Simulation summary

When MgNi2O4 (Pbcm) is calculated with r²SCAN+U, the main component Vzz of the EFG tensor at Mg is 2.00 ×10²¹ V/m², the asymmetry parameter of the electric field gradient at Mg is 0.44, the magnitude of the Mg quadrupole coupling constant is 9.61 MHz, the position of the highest-frequency peak in the magnesium NQR spectrum is 2.78 MHz, the main component Vzz of the EFG tensor at Ni is -1.79 ×10²¹ V/m² and the asymmetry parameter of the electric field gradient at Ni is 0.52.
We ran r2SCAN meta-GGA on monoclinic CaSbF5 (P21/c, #14) and found that its E(VB) − E(VB−1) is 0.04 eV.